Compound	Case	Method	Remark	Adiabatic electron affinity (EA_a) [eV]
gaseous LaCl(NHMe)	name: chloro(methylamido)lanthanum	ωB97M-V//ωB97X-D3(BJ)	not checked against measurements	0.92